Simulation summary

Within HSE06, a pair made of substitutional calcium on the hafnium site and substitutional sulfur on the oxygen site in m-HfO₂ (charge -1, spin 1/2, on the O site with 3 Hf at a mean 2.08 Å, about C1 symmetry, nucleus: O with 3 Hf at 2.05 to 2.25 Å and 1 S at 2.35 Å, 2.35 Å from the atom with the most spin) (remark: this charge is never the stable one) is found to have a l = 1 component of the spin population in the atom's PAW sphere of 0.232 electrons. Within HSE06, vanadium (V, which isn't a vacancy) on Al's site in alpha-Al2O3 (R-3c) (charge -1, spin 3/2, about C3 symmetry, nucleus: O with 3 Al at 1.80 to 1.92 Å and 1 V at 2.03 Å, 2.03 Å from the atom with the most spin, mean of 3 alike) is found to have a l = 1 component of the spin population in the atom's PAW sphere of 0.007 electrons.